First-principles data

## orthorhombic Ba₂ZnBi₂ [Ibam], Zn antisite on the Ba site (ZnBa)
HSE results
transition level above valence band (0/-2): 0.30 eV
transition level below conduction band (0/-2): 0.26 eV

## ordered zinc-blende Si₀.₅Ge₀.₅, Li interstitial migration, +1 charge state
r²SCAN results
migration barrier (in all three dimensions): 0.58 eV